{"compound": "La5Si3O", "space_group": "Fmmm, No. 69", "system": "neutral lanthanum vacancy defect (14-fold site), 36-atom cell", "method": "PBEsol", "density of states within about 0.4 eV of the Fermi energy [states/eV per atom]": 0.714}
{"compound": "RuNiCu", "space_group": "P3m1, No. 156", "system": "ruthenium-site iridium, 1 in 9", "method": "HISS", "density of states within about 0.4 eV of the Fermi energy [states/eV per atom]": 0.626}
{"compound": "SrPtZn", "space_group": "Pnma, No. 62", "system": "platinum-site gallium, 1 in 8", "method": "r2SCAN+SOC", "density of states within about 0.4 eV of the Fermi energy [states/eV per atom]": 0.423}
{"compound": "In2GaSb3", "space_group": "C2/m", "method": "LDA", "density of states within about 0.4 eV of the Fermi energy [states/eV per atom]": 0.610}
{"compound": "Hf3Cu2Zn9", "space_group": "C2/m", "system": "neutral Zn-on-Hf antisite (18-fold site), 28-atom cell", "method": "BEEF-vdW", "density of states within about 0.4 eV of the Fermi energy [states/eV per atom]": 0.436}
{"compound": "ZrCu9Zn2", "space_group": "C2/m", "system": "neutral Zr-on-Zn antisite, 36-atom cell", "method": "r2SCAN", "density of states within about 0.4 eV of the Fermi energy [states/eV per atom]": 0.451}
{"compound": "Ba2PdCuAl6", "space_group": "R-3m", "method": "HSE06", "density of states within about 0.4 eV of the Fermi energy [states/eV per atom]": 0.235}
{"compound": "Mn3Pd4In", "space_group": "I4/mmm, No. 139", "system": "indium-site cadmium, 1 in 4", "method": "SOGGA", "density of states within about 0.4 eV of the Fermi energy [states/eV per atom]": 0.398, "spin polarization near E_F [%]": 2.01, "total magnetic moment per cell [μB]": 0.358, "maximum local spin moment [μB]": 3.871}
{"compound": "TiHf5Zr3", "space_group": "P-62m, No. 189", "method": "r2SCAN+rVV10", "density of states within about 0.4 eV of the Fermi energy [states/eV per atom]": 0.891, "ΔH_mix relative to TiZr8 (P6/mmm) and TiHf8 (P6/mmm) [meV per atom]": -13.36}
{"compound": "TaW2Mo3C3", "space_group": "Cm", "system": "neutral C vacancy (next to 4 Mo, 1 Ta and 1 W), 27-atom cell", "method": "WC", "density of states within about 0.4 eV of the Fermi energy [states/eV per atom]": 0.465}
{"compound": "tungsten monoboride (WB)", "space_group": "C2/c, No. 15", "system": "boron-site selenium, 1 in 14", "method": "N12", "density of states within about 0.4 eV of the Fermi energy [states/eV per atom]": 0.398}
{"compound": "TaWMoSe6", "space_group": "Cm", "system": "neutral Mo-on-Se antisite (site 3 of 6), 27-atom cell", "method": "optPBE-vdW", "density of states within about 0.4 eV of the Fermi energy [states/eV per atom]": 0.325}
{"compound": "Y6NiIn2", "space_group": "P-62m, No. 189", "system": "yttrium-site tantalum (14-fold site), 1 in 18", "method": "TM", "density of states within about 0.4 eV of the Fermi energy [states/eV per atom]": 1.253}
{"compound": "A15 Nb3Si", "space_group": "Pm-3n", "system": "Bi substituting for Si, 6.25% Bi", "method": "PBEsol", "density of states within about 0.4 eV of the Fermi energy [states/eV per atom]": 1.028}
{"compound": "LuPt2Si2", "space_group": "P4/nmm, No. 129", "system": "neutral lutetium interstitial, 30-atom cell", "method": "PBEsol", "density of states within about 0.4 eV of the Fermi energy [states/eV per atom]": 0.348}
{"compound": "CdSn3Se4", "space_group": "P4/mmm, No. 123", "method": "PBEsol", "density of states within about 0.4 eV of the Fermi energy [states/eV per atom]": 0.149}
{"compound": "PdSn2", "space_group": "Fm-3m", "system": "neutral Pd vacancy, 24-atom cell", "method": "HSE06", "remark": "doubtful", "density of states within about 0.4 eV of the Fermi energy [states/eV per atom]": 0.315}
{"compound": "Pd3Ni7", "space_group": "P-6m2, No. 187", "system": "nickel-site zinc (site 4 of 4), 14.3% Zn", "method": "r2SCAN", "density of states within about 0.4 eV of the Fermi energy [states/eV per atom]": 1.120, "spin polarization near E_F [%]": -57.33, "total magnetic moment per cell [μB]": 4.818, "maximum local spin moment [μB]": 0.905}
{"compound": "spinel Mg2VO4", "system": "magnesium-site calcium, 1 in 8", "method": "HSEsol", "density of states within about 0.4 eV of the Fermi energy [states/eV per atom]": 0.000, "total magnetic moment per cell [μB]": 4, "maximum local spin moment [μB]": 0.798}
{"compound": "La2Rh3Zn", "space_group": "R-3m, No. 166", "system": "zinc-site aluminum, 1 in 4", "method": "HSE06", "density of states within about 0.4 eV of the Fermi energy [states/eV per atom]": 0.336}
{"compound": "rocksalt gallium phosphide", "space_group": "Fm-3m, No. 225", "method": "WC+SOC", "density of states within about 0.4 eV of the Fermi energy [states/eV per atom]": 0.454}
{"compound": "NbNiB2", "space_group": "Pnma", "method": "r2SCAN", "density of states within about 0.4 eV of the Fermi energy [states/eV per atom]": 0.363}
{"compound": "RbMnSe2", "space_group": "I-4m2, No. 119", "system": "neutral selenium vacancy defect, 36-atom cell", "method": "PBEsol", "density of states within about 0.4 eV of the Fermi energy [states/eV per atom]": 0.426, "spin polarization near E_F [%]": 91.02, "total magnetic moment per cell [μB]": 38, "maximum local spin moment [μB]": 3.990}
{"compound": "La3Pt4Ge4", "space_group": "Immm", "system": "neutral Pt interstitial, 33-atom cell", "method": "optPBE-vdW", "density of states within about 0.4 eV of the Fermi energy [states/eV per atom]": 0.584}